At the r2SCAN+U+rVV10 and HSE06 level, Fe(NH3)2C2O4 in C2/c shows a position of the strongest infrared absorption band of 1599 1/cm, an infrared intensity IIR of the strongest IR-active phonon of 1310 km/mol, a total integrated IR intensity of 6556 km/mol and a highest polar LO phonon frequency of 3493 1/cm. At the r2SCAN + spin-orbit coupling level, In1 Sb1 Se1 in Cm shows an undoped thermopower at 600 K with ∇T along the direction of best electrical conduction of -274 uV/K, an undoped thermopower at 900 K with ∇T along the direction of best electrical conduction of -232 uV/K, an intrinsic thermopower along the second most conductive direction at 600 K of -319 uV/K, an intrinsic thermopower along the second most conductive direction at 900 K of -528 uV/K, an intrinsic Seebeck coefficient along the least conductive principal axis at 600 K of -760 uV/K and an intrinsic Seebeck coefficient along the least conductive principal axis at 900 K of -215 uV/K. At the r2SCAN + spin-orbit coupling level, ordered InSe0.25S0.75 in Pmn2_1 (remark: The undoped crystal's own electrons and holes change the coefficient by 10 μV/K or more up to 10¹⁸ per cm³ at 900 K, and the second set's often at heavier doping and lower temperature too. Those values hang on the gap, and on giving electrons and holes the same relaxation time. r2SCAN usually makes a gap too narrow. HSE06 gives these bands a gap of 1.48 eV) shows an intrinsic Seebeck coefficient at 600 K with DOS scattering of -928 uV/K and an intrinsic Seebeck coefficient at 900 K with DOS scattering of -633 uV/K. According to r2SCAN+U, cobalt metaborate in C2/c (at 600 K) has a 50% quantile of the κL-weighted phonon frequency distribution of 128 1/cm and a 90% quantile of the κL-weighted phonon frequency distribution of 673 1/cm. According to r2SCAN, wurtzite-kesterite Ag2ZnSiS4 has a mean linear expansion coefficient α at 1000 K of 10.4 10⁻⁶/K. At the r2SCAN + spin-orbit coupling level, valence-band holes in ordered Mg0.5Zn0.5SiP2 in I-4 shows a 600 K Seebeck coefficient when doped to 1e+18 carriers per cubic centimeter of 658 uV/K, a 600 K Seebeck coefficient when doped to 1e+19 carriers per cubic centimeter of 461 uV/K, a 600 K Seebeck coefficient when doped to 1e+20 carriers per cubic centimeter of 279 uV/K and a 600 K Seebeck coefficient when doped to 1e+21 carriers per cubic centimeter of 135 uV/K. According to r2SCAN, Zn(OH)F in Pnma (at 300 K) has a phonon frequency below which 50% of the heat is carried for a grain size of 100 nm of 76 1/cm and a phonon frequency below which 90% of the heat is carried for a grain size of 100 nm of 195 1/cm. At the r2SCAN level, strontium metavanadate in C222 shows a high-frequency relative permittivity of 3.65, a RI of 1.91, a Δn of 0.086, a sub-gap reflectivity R of 0.098, a high-frequency polarizability α∞ of 14.6 Å³ per formula unit and a highest polar LO phonon frequency of 1043 1/cm. At the HSE06 + spin-orbit coupling level, valence-band holes in ordered In0.25Ga0.75N in Cm shows a 900 K Seebeck coefficient when doped to 1e+18 carriers per cubic centimeter of 748 uV/K, a 900 K Seebeck coefficient when doped to 1e+19 carriers per cubic centimeter of 550 uV/K, a 900 K Seebeck coefficient when doped to 1e+20 carriers per cubic centimeter of 356 uV/K and a 900 K Seebeck coefficient when doped to 1e+21 carriers per cubic centimeter of 184 uV/K. According to r2SCAN and r2SCAN+rVV10, BaSrAuBi in F-43m (remark: signs depend on the cell's orientation) has an electro-optic tensor element r41 of 1.10 pm/V. According to r2SCAN, L10 NiCu in P4/mmm has a u_rms of Ni along c at 298 K of 0.071 Å, an rms thermal displacement of Ni atoms normal to the c axis at 298 K of 0.074 Å, a u_rms of Cu along c at 298 K of 0.071 Å and an rms thermal displacement of Cu atoms normal to the c axis at 298 K of 0.071 Å. According to r2SCAN + spin-orbit coupling, valence-band holes in S8 Sn2 Zr3 in C2/m (remark: The undoped crystal's own electrons and holes change the coefficient by 10 μV/K or more up to 10¹⁸ per cm³ at 600 K and up to 10¹⁹ at 900 K, and the second set's often at heavier doping and lower temperature too. Those values hang on the gap, and on giving electrons and holes the same relaxation time. r2SCAN usually makes a gap too narrow. HSE06 gives these bands a gap of 1.03 eV) has a 900 K Seebeck coefficient when doped to 1e+18 carriers per cubic centimeter of 179 uV/K, a 900 K Seebeck coefficient when doped to 1e+19 carriers per cubic centimeter of 408 uV/K, a 900 K Seebeck coefficient when doped to 1e+20 carriers per cubic centimeter of 266 uV/K and a 900 K Seebeck coefficient when doped to 1e+21 carriers per cubic centimeter of 104 uV/K. According to r2SCAN, Ag1 Ca1 F1 Se1 in P4/nmm (remark: has imaginary modes) has a frequency of the most unstable phonon mode of -14 1/cm, a frequency of the highest phonon mode of 412 1/cm and a maximum longitudinal phonon frequency at the Gamma point of 412 1/cm. At the r2SCAN level, γ-tellurium dioxide in P2_12_12_1 (at 300 K) shows a third-order force as a percentage of the second-order force for classical thermal displacements of 15, a percentage share of four-phonon interactions in the scattering of heat-conducting phonons of 11 and a percent of lattice heat conduction due to interband phonon tunneling of 8. According to HSE06 + spin-orbit coupling, conduction-band electrons in ordered W0.5Mo0.5S2 in Amm2 has a 600 K Seebeck coefficient when doped to 1e+18 carriers per cubic centimeter of -682 uV/K, a 600 K Seebeck coefficient when doped to 1e+19 carriers per cubic centimeter of -484 uV/K, a 600 K Seebeck coefficient when doped to 1e+20 carriers per cubic centimeter of -290 uV/K and a 600 K Seebeck coefficient when doped to 1e+21 carriers per cubic centimeter of -119 uV/K. At the PBEsol on HSE06 bands level, conduction-band electrons in argutite (germanium dioxide) shows a highest phonon energy ħω_max of 102 meV.